First-principles data

At the HSE level, SrHI$_{3}$O$_{9}$ (P2$_{1}$/c, monoclinic) shows a formation energy of -0.78 eV/atom.
According to optB86b-vdW, chromium germanium carbide MAX phase (P6$_{3}$/mmc, hexagonal) has a formation energy of -0.13 eV/atom.
At the revPBE+D3 level, Gd3Ga5O12 (Ia-3d) shows a formation energy of -2.50 eV/atom.
In experiments on CaI2 (P-3m1), the formation enthalpy is -533.5 kJ/mol (single crystal, 298 K). At the BEEF-vdW level, CaI2 (P-3m1) shows a formation energy of -1.69 eV/atom.